Calculations on the (110) surface of Ag3CuAl2 (space group P4mm) (8.6 Å film) with HSEsol yield a density of electronic states g(E) within roughly 0.2 eV on either side of the Fermi level of 0.254 states/eV per atom.
Calculations on a 2D sheet of NbTi2Mo2S10 (space group Cm, No. 8) (1-layer slab) with DFT (LDA) yield a workfunction of 6.4 eV.
With SCAN, we obtain for Ni2BiSbAsP (space group P21, No. 4) (remark: doubtful: it includes the strain energy of another functional's geometry) an E_mix (ref. Ni2BiSbAs2 and Ni2BiSbP2, both P21) of 11.34 meV/atom.
With DFT (r2SCAN), we obtain for the (010) facet of MgHf5N6 (space group C2/m, No. 12) (t_film = 4.7 Å) a surface energy of 3.6 J/m².